First-principles data

calcium rhodium silicide (CaRh2Si2) [#139] by rVV10 -> E_f -0.91 eV atom⁻¹
BaAl2Po4 [#97] by PET-MAD-S 1.6 (machine-learned potential) -> E_f -0.80 eV atom⁻¹
intermetallic Fe2Pt2PdNi2 [#12] by r2SCAN meta-GGA -> E_f -0.18 eV atom⁻¹
intermetallic Ti2MoGa2 [#127] by BEEF-vdW (remark: doubtful: it includes the strain energy of another functional's geometry) -> E_f -0.32 eV atom⁻¹
RhNi3 [Pmmn] by r2SCAN+rVV10 (remark: doubtful: it includes the strain energy of another functional's geometry) -> E_f 0.02 eV atom⁻¹
intermetallic V4Mo2MnFe [#25] by mBEEF (remark: doubtful: it includes the strain energy of another functional's geometry) -> E_f -0.12 eV atom⁻¹
NbRu3Ge2 [P4/mmm] by PET-OMAD-S (machine-learned potential) -> E_f -0.30 eV atom⁻¹
intermetallic Nb2Co7 [#12] by PET-OMat-S (machine-learned potential) (remark: doubtful) -> E_f -0.11 eV atom⁻¹
intermetallic ErAg2In [#225] by PET-OMat-S (machine-learned potential) -> E_f -0.36 eV atom⁻¹
nickel aluminum gallium arsenide (Ni10AlGaAs2) [#139] by r2SCAN meta-GGA -> E_f -0.33 eV atom⁻¹
Mg2Cd3Se2Te3 [Imm2] by DFT-LDA (remark: doubtful: it includes the strain energy of another functional's geometry) -> E_f -0.59 eV atom⁻¹
Ta2Nb5Co6 [R-3m] by MACE-MPA-0 (machine-learned potential) -> E_f -0.21 eV atom⁻¹
SrMg2Pt [R3m] by PET-MAD-S 1.6 (machine-learned potential) -> E_f -0.56 eV atom⁻¹
intermetallic Co2Ni3 [#12] by optB86b-vdW (remark: doubtful: it includes the strain energy of another functional's geometry) -> E_f 0.00 eV atom⁻¹
CdH2F4 [#70] by DFT-LDA (remark: doubtful: it includes the strain energy of another functional's geometry) -> E_f -2.06 eV atom⁻¹
Fe2CoPt [I-4m2] by r2SCAN meta-GGA -> E_f -0.16 eV atom⁻¹
PdSnTeSe3 [P21] by DFT (PBEsol) -> E_f -0.22 eV atom⁻¹
ZrCu3 [P63/mmc] by optB88-vdW (remark: doubtful: it includes the strain energy of another functional's geometry) -> E_f -0.08 eV atom⁻¹
MgCd4Se2Te3 [Cm] by HSE06 hybrid DFT -> E_f -0.76 eV atom⁻¹
Ba4Sb3As [#1] by vdW-DF-cx (remark: doubtful: it includes the strain energy of another functional's geometry) -> E_f -1.08 eV atom⁻¹
MnFeCu4Ga6 [I4/mmm] by r2SCAN meta-GGA (remark: doubtful) -> E_f 0.00 eV atom⁻¹
silver gold gallium antimonide (Ag2Au6Ga2Sb) [#8] by r2SCAN meta-GGA (remark: doubtful: it relaxed to a cell whose proportions differ from the given one's by over 8%) -> E_f -0.04 eV atom⁻¹
Ti9Al3CN2 [#164] by DFT (PBEsol) -> E_f -0.92 eV atom⁻¹
intermetallic VPd [#129] by r2SCAN meta-GGA -> E_f -0.20 eV atom⁻¹
Cu2Pd4AuSn [Amm2] by PET-MAD-S 1.6 (machine-learned potential) -> E_f -0.26 eV atom⁻¹
HfMoAs [P-62m] by r2SCAN meta-GGA -> E_f -0.75 eV atom⁻¹
Mo3Zn2N [P4132] by SevenNet-0+D3(BJ) (machine-learned potential) -> E_f -0.30 eV atom⁻¹
niobium cobalt platinum germanide (Nb4Co3PtGe4) [#6] by SevenNet-l3i5 (machine-learned potential) -> E_f -0.51 eV atom⁻¹
AgInSn2 [P4/mmm] by DFT (PBEsol) -> E_f 0.00 eV atom⁻¹
calcium lanthanum sulfide (CaLaS2) [#123] by DFT (PBEsol) -> E_f -2.20 eV atom⁻¹
NbPtSi [Pnma] by r2SCAN+rVV10 (remark: doubtful: it includes the strain energy of another functional's geometry) -> E_f -0.87 eV atom⁻¹
tin germanide (SnGe4) [#88] by SevenNet-l3i5 (machine-learned potential) -> E_f 0.01 eV atom⁻¹